Pd₂MgLi₃Si₂ (R3m, No. 160) / PBEsol / formation energy: -0.55 eV per atom
Cd(NO3)Cl (Pc) / r2SCAN+rVV10 / net spin moment: 0.00 Bohr magnetons per atom
Zr₂B₂S (P6₃/mmc, No. 194) / r2SCAN+rVV10 / net spin moment: 0.00 Bohr magnetons per atom
SnIBr (Pnma) / rev-vdW-DF2 / net spin moment: 0.00 Bohr magnetons per atom
InLuPbS₄ (Pnma, No. 62) / r2SCAN / net spin moment: 0.00 Bohr magnetons per atom
NaLi5Sn2 (I41/amd) / r2SCAN / calculated E_gap: 0.00 eV
AlLuGeO₅ (Pbam, No. 55) / r2SCAN / me*: 0.47 m0
Mo₃TiNa₂O₁₂ (R3, No. 146) / a switching path (energies and Berry phases in r2SCAN) / intrinsic coercive field: 10.4 MV/cm